Simulation summary

Ti2WIn [P4/mmm], neutral Ti vacancy, 32-atom cell, from the pure elements by r2SCAN+SOC => formation enthalpy 3.21 eV
HMnNiO3 [Cmc21], Al dopant on a Mn site, 1 out of 4 by DFT-HSE06 => a 2.838 Å, lattice parameter b 14.50 Å, lattice parameter c 5.271 Å, average bond length at the dopant site (5 nearest neighbors) 1.873 Å, volumetric strain based on volume per atom -1.522 %
(010) ZrTi3Nb3 surface [P21/m], film 11.8 angstroms in thickness by DFT-r2SCAN => calculated bandgap energy 0.00 eV
IrPdNi2Si2 [P4mm], neutral Pd-on-Si antisite (next to 1 Ir, 4 Ni and 4 Pd), 24-atom cell, from the pure elements by DFT-PBEsol => formation enthalpy 3.86 eV
CsTaAs2O8 [C2/m] by DFT-HSE06 => average distance between As and its 4 nearest neighbours 1.686 Å
Co5Cu3Al2 [Pm] by DFT-PBEsol => mass per unit volume 7.888 g/cm3, average nearest-neighbour interatomic distance 2.427 Å, a 4.496 Å, lattice parameter b 2.543 Å, lattice parameter c 10.09 Å, conventional-cell β 100.4 °
PbHfO3 [R3c], Ag dopant on a Pb site, 1 out of 6 by vdW-DF-cx (remark: doubtful: it includes the strain energy of another functional's geometry) => substitutional energy 3.32 eV
cinnabar-type HgSe, Bi dopant on a Se site, 1 out of 12 by MACE-MPA-0+D3(BJ) (machine-learned potential) => substitutional energy 0.81 eV
Mg2SnZnO4 [Pm], neutral antisite Zn on the Mg sublattice (site 1 of 2), 32-atom supercell, elemental reference states by DFT-HSE06 => formation enthalpy 2.34 eV
rock-salt MgTe by DFT-HSE06 => v_L (polycrystal) 4.441 km s⁻¹, polycrystalline shear wave velocity 2.636 km s⁻¹, Debye temperature (elastic) 293.2 K
Cr2MnZnF8 [C2/m] by r2SCAN+rVV10 (remark: not the ground state) => electron effective mass 0.70 mₑ
Hf2SnS2Se4 [Cm] by r2SCAN+D3(BJ) (remark: doubtful) => electron effective mass 0.47 mₑ
Hf3CN2 [P4/mmm], neutral N monovacancy (site 1 of 3), 48-atom supercell, elemental reference states by r2SCAN+SOC (remark: doubtful: it includes the strain energy of another functional's geometry) => formation enthalpy 3.77 eV
LaGaAl3 [I4mm], neutral Al monovacancy (5-fold site), 45-atom supercell, elemental reference states by DFT-PBEsol => formation enthalpy 0.46 eV
Ba4GeP [Fddd] by DFT (LDA) => average DOS within approximately ±0.4 eV of the Fermi level 1.021 states/eV per atom
CoSi [Pnma], (100) surface, 10.6 Å film by DFT-r2SCAN => average DOS within approximately ±0.2 eV of the Fermi level 0.427 states/eV per atom, spin polarization near the Fermi level -9.11 %, largest on-site spin moment 1.347 μ_B